Simulation summary

amorphous form of InGaZnO<sub>4</sub>, O atom (bonded to 2 In, 1 Ga and 1 Zn at 1.85 to 2.13 Å), quenched structure 6, no defects by LAK on r2SCAN geometries (remark: such values missed their lab check; a learned potential made the glass) => ¹⁷O QCC (C_Q) 1.36 MHz